Calculated properties

We ran r²SCAN+D3(BJ)-ATM on the (100) surface of Sc4AsS3 (space group I4/mmm) (13.1 Å film) and found that its work function is 3.00 eV. We ran r2SCAN meta-GGA on the (100) surface of Ba2Bi (space group I4/mmm) (5.2 Å film) and found that its work function is 2.03 eV. We ran PBEsol+DMFT on Hf2Nb2CN3 (space group P2/m) and found that its largest lasting moment of a d shell in the paramagnet is 0.079 μB, its largest instantaneous moment of a d shell is 1.609 μB and its mass enhancement of the quasiparticles is 1.072. When CeCoLaNNi (space group Imma) is calculated with SevenNet-l3i5 (machine-learned potential), the bulk modulus is 100 GPa. When a neutral boron antisite on the sulfur site (site 1 of 3) in Ag₂BS₄Sb (space group Pmn2₁) (32-atom cell, from the pure elements) is calculated with PET-OMat-S (machine-learned potential), the formation energy is 3.13 eV. When a neutral missing silver atom (next to 9 Ag and 3 Al) in Ag₂Al₅Cu₅ (space group P3m1) (48-atom cell) is calculated with r²SCAN+rVV10+SOC, the density of states within about 0.4 eV of the Fermi level is 0.307 states/eV per atom. When the (001) NiSbTe surface (space group P2₁3) (9.4 Å film) is calculated with HSE06 hybrid DFT (remark: doubtful: it includes the strain energy of another functional's geometry), the surface energy is 0.40 J/m2. When the (11-20) surface of Mn4AuC2As (space group P-6m2) (5.9 Å film) is calculated with MACE-MPA-0 (machine-learned potential), the surface energy is 1.54 J/m2. We ran WC on the (110) surface of Sc2FeAg (space group P4/mmm) (4.4 Å film) (remark: doubtful) and found that its density of states within about 0.2 eV of the Fermi level is 1.379 states/eV per atom. We ran r2SCAN meta-GGA on the (112̄0) C₂GeNb₄Sb surface (space group P6̄m2) (4.9 Å film) and found that its mean distance to the nearest neighbour is 2.273 Å, its distance between the film's outermost nuclei is 4.098 Å and its shortest distance between two atoms is 2.071 Å. We ran HSE06 hybrid DFT on a neutral missing tin atom (next to 2 Cu and 6 Ni) in AgCuNiSn (space group R3̄m) (32-atom cell, from the pure elements) (remark: doubtful: it includes the strain energy of another functional's geometry) and found that its formation energy is 1.46 eV. When the (101̄0) Al₄Fe₇Ga surface (space group P3̄m1) (3.5 Å film) is calculated with r2SCAN meta-GGA, the work function is 4.28 eV. We ran HSE06 hybrid DFT on Al₈As₂BiP₅ (space group Pm) and found that its mean distance from As to its 4 nearest neighbours is 2.456 Å and its mean distance from Bi to its 4 nearest neighbours is 2.637 Å. When boron at the carbon position in CMn₃Sn (space group Pm3̄m) (1 in 7) is calculated with r2SCAN meta-GGA (remark: doubtful), the substitution energy is -0.32 eV. We ran HSE06 hybrid DFT on oxygen at the fluorine position in F₆HfTi (space group Fm3̄m) (16.7% O) and found that its net spin moment of the cell is 1 μB and its largest spin moment on one atom is 0.736 μB. When the (110) Ru₅V₄Zr surface (space group P4/mmm) (4.2 Å film) is calculated with HSE06 hybrid DFT, the work function is 4.50 eV. We ran r2SCAN meta-GGA on sulfur at the fluorine position (site 2 of 3) in F₅Pd₂ (space group P1̄) (1 in 20) and found that its density of states within about 0.4 eV of the Fermi level is 0.492 states/eV per atom. We ran r²SCAN+SOC on Ba₃Cu₆Ge₂Si (space group C2/m) (remark: doubtful: it includes the strain energy of another functional's geometry) and found that its energy of mixing from BaCu2Si and BaCu2Ge in the R-3m structure is 0.255 meV/atom. When the (110) surface of Ti3Cu2 (space group I4/mmm) (4.3 Å film) is calculated with EAM (force field), the surface energy is 1.49 J/m2. We ran HSE06 hybrid DFT on C₄Nb₂TaW (space group R3m) (remark: doubtful: it includes the strain energy of another functional's geometry) and found that its formation energy is -0.46 eV/atom. We ran vdW-DF3-opt1 on the (110) Al₄NiPtRu₂ surface (space group P4/mmm) (6.4 Å film) (remark: doubtful: it includes the strain energy of another functional's geometry) and found that its surface energy is 2.09 J/m2. When a neutral missing boron atom in B₂C₈HgN₈ (space group P3̄m1) (38-atom cell) is calculated with MS0 (remark: doubtful: the run may have ended in a false, metastable or unconverged electronic or spin state), the calculated gap between filled and empty levels is 0.000 eV. When indium at the silicon position in Mg₂O₄Si (space group P3̄m1) (12.5% In) is calculated with SOGGA11, the net spin moment of the cell is 0.999 μB and the largest spin moment on one atom is 0.205 μB. When Au₅CuSn₄ (space group I4) is calculated with N12, the density of states within about 0.2 eV of the Fermi level is 0.421 states/eV per atom.